First-principles data

LAK on r2SCAN geometries run on Se-doped InGaZnO₄ (R3m, 1.56% of O sites, 7.7×10²⁰ cm⁻³), crystal with Ga and Zn in separate layers, periodic array of neutral dopants, site beside 1 Ga and 3 Zn, at the undoped r2SCAN lattice, site symmetry 3m, no spin-orbit coupling (remark: not checked against measurements; another form is close in energy, and other methods may prefer it) finished: conduction band velocity renormalization v/v_undoped at the nominal Fermi level for one electron per dopant (corrected for Brillouin-zone folding) = 1.02, conduction-band unfolding weight at the nominal Fermi energy for one electron per impurity = 97 %, Se contribution to the conduction band at the energy reached by filling it with one electron per dopant = 1.2 %, host CB weight on the substitution site before doping (at EF for one electron per dopant) = 0.7 %
TASK on r2SCAN geometries run on GaAs (F-43m) at a substitutional Mn doping level of 6.9×10²⁰ cm⁻³ (Ga-site dopant fraction x = 3.12%), periodic array of neutral dopants, at the undoped r2SCAN lattice, site symmetry -43m, no spin-orbit coupling (remark: not checked against measurements) finished: doped-to-undoped band velocity ratio at the Fermi surface, corrected for supercell band folding = 0.94, unfolded-band spectral weight at kF = 84 %, Mn character of the band at the Fermi surface = 7.4 %, projected weight of the undoped band on the atom to be replaced, at the Fermi surface = 0.8 %